At the perturbation theory (r²SCAN) level, Sr<sub>3</sub>Rh(CN)<sub>3</sub> (P6<sub>3</sub>/m, No. 176) shows an electronic permittivity, as AMSET was given it of 5.4.
According to r²SCAN, SmCdGa (P-62m, No. 189) has a ratio of the second-greatest to the greatest of the three principal plasma energies of 0.50, a share of sunlight that a flat surface absorbs of 43 %, a transmittance of daylight through a film 10 nm thick of 16 %, a plasmonic quality −ε1/ε2 at 633 nm of 0.00, a reflectance at 633 nm of 53 % and a contrast of the reflectance between polarisations at 633 nm of 3 points.
According to r²SCAN+rVV10, Ba3Ag2S4 (C2/m) has an energy of formation of -1.7 eV per atom.
According to r²SCAN, for one domain at 0 K, Sm<sub>3</sub>AlS<sub>6</sub> (Cmc2<sub>1</sub>, No. 36) has a size of the longitudinal piezoelectric coefficient d along c of 0.7 pC/N.
According to r²SCAN, the (0001) face of Sc<sub>3</sub>TiO<sub>6</sub> (R-3, No. 148) has a surface energy of 1.3 J/m².
According to Boltzmann equation in r²SCAN, with V's mass set to 24.3, Mg<sub>2</sub>VO<sub>3</sub> (P-3m1, No. 164) (temperature: 300, mass of: V, mass: 24.3) has a mean width of the phonons, as a share of their frequency, at 300 K by the Boltzmann equation in r2SCAN, with one element's mass changed of 0.48 %, a share of the lattice thermal conductivity that is tunnelling between modes at 300 K by the Boltzmann equation in r2SCAN, with one element's mass changed of 0.82 %, a share of the heat-carrying phonons' scattering that is by four-phonon collisions at 300 K by the Boltzmann equation in r2SCAN, with one element's mass changed of 9.5 % and a free path beyond which half of the heat is carried at 300 K by the Boltzmann equation in r2SCAN, with one element's mass changed of 29.8 nm.
At the PBEsol, harmonic level, MnNi<sub>5</sub>As (P4/mmm, No. 123) shows a lowest optical phonon at Γ (negative if imaginary) by PBEsol of 154 cm⁻¹, a highest phonon at Γ without the LO shift by PBEsol of 307 cm⁻¹, a lowest phonon among the waves that double the cell (negative if imaginary) by PBEsol of 81 cm⁻¹, a most imaginary phonon (negative, or 0 if there is none) by PBEsol of 0 cm⁻¹, a top of the phonon spectrum by PBEsol of 347 cm⁻¹ and a mean phonon frequency by PBEsol of 204 cm⁻¹.
At the HSE level, Sr<sub>2</sub>Zn(OH)<sub>6</sub> (strontium hexahydroxozincate) (P2<sub>1</sub>/c, No. 14) shows a calculated least direct gap of 5.54 eV.
At the Meep, on r²SCAN level, Sc<sub>4</sub>SiTe<sub>3</sub> (R-3m, No. 166) shows a wire-grid extinction ratio at 365 nm of 20.5 dB and a wire-grid transmittance at 365 nm of 68 %.
At the an independent-particle absorption spectrum (r²SCAN, shifted to HSE06's gap) level, ZrGe<sub>2</sub>O<sub>6</sub> (Pbcn, No. 60) shows a calculated height of the onset of absorption above the band gap of 0.30 eV, a birefringence at 589 nm of 0.050 and a refractive index at 589 nm of 2.06.
According to r²SCAN, the (1 1 2) face of HfVMo (Imma, No. 74) has a surface energy of 2.7 J/m².
According to r²SCAN, the (0 2 3) face of ZrTi<sub>2</sub>N<sub>4</sub> (Cmcm, No. 63) has a surface energy of 1.7 J/m².